DFT results

| Crystal | System | Theory | Remark | Initial-state energy, E$_{IS}$, with the lone neutral site and H$_{2}$O in the gas phase as the energy zero [eV] | E$_{TS}$ relative to neutral site + H$_{2}$O(g) [eV] | ΔE$_{FS}$ vs. neutral site + H$_{2}$O(g) [eV] |
|---|---|---|---|---|---|---|
| O vacancy near the interface of HfO2/SiO2 on Si(001) (model 2) | 0.5 Å into the Si from interface 1, the upper (001) face of Si against SiO2, total charge 0, reaction: Si-Si + H2O → Si-OH + H-Si | HSE | one path at one site in one model; not checked against measurements | -0.26 | 1.19 | -0.44 |
| oxygen vacancy close to the Si(001)–SiO$_{2}$ interface in structural model 3 | 5.7 Å into the amorphous SiO2 from interface 1, total charge 0, reaction: Si-Si + H2O → Si-OH + H-Si | RPBE | one path at one site in one model; not checked against measurements | 0.11 | 2.03 | -0.86 |